1. perovskite (BaTiO₃)_8 cell with 1 H inserted interstitially and Sc occupying 1 of the Ti positions, lowest-energy configuration found, zero stress, space group P1, pseudocubic axes with a ≤ b ≤ c: LDA (remark: not checked against measurements; includes local shifts around the defects) mean polar displacement of Ti along a 0.003 Å, mean polar displacement of Ti along b 0.025 Å, mean polar displacement of Ti along c 0.118 Å
2. perovskite BaTiO3 with 1 Zn for Ti and 2 La for Ba in 8 formula units, lowest arrangement found, stress-free, space group Cm, pseudocubic axes a ≤ b ≤ c: PBEsol (remark: not checked against measurements; includes local shifts around the defects) mean polar displacement of Ti along a 0.024 Å, mean polar displacement of Ti along b 0.099 Å, mean polar displacement of Ti along c 0.099 Å